Calculated properties

[r2SCAN] Ba₃IrN₃ (space group P6₃/m): unscreened plasma frequency = 1.61 eV, √⟨v_F²⟩ = 2.89 ×10⁵ m/s, ρλ = 54.9 ×10⁻¹⁶ Ω m², lowest free-carrier plasma energy = 0.13 eV, highest plasma frequency ωp in any direction = 2.79 eV, product of resistivity and electron mean free path along the most favourable axis = 18.4 ×10⁻¹⁶ Ω m²
[r2SCAN] CoMg₄Y (space group Pmma): Vzz(Y) = 4.93 ×10²¹ V/m², η of the EFG at Y = 0.17, Vzz(Co) = 6.42 ×10²¹ V/m², η of the EFG at Co = 0.68, Co quadrupolar coupling magnitude = 65.2 MHz, Co NQR frequency ν_NQR (highest line) = 13.3 MHz
[r2SCAN] B₄Bi₄O₁₄ (space group P1̄): energy above the convex hull = 68 meV per atom, cohesive energy per atom = 5.09 eV atom⁻¹, density ρ = 6.31 g/cm3, DFT+SOC formation energy = -1.649 eV atom⁻¹
[r2SCAN] O₆OsScSr₂ (space group P2₁/c): nearest-neighbour Os–O distance = 1.96 Å, nearest-neighbour Sc–O distance = 2.07 Å, nearest-neighbour Sr–O distance = 2.57 Å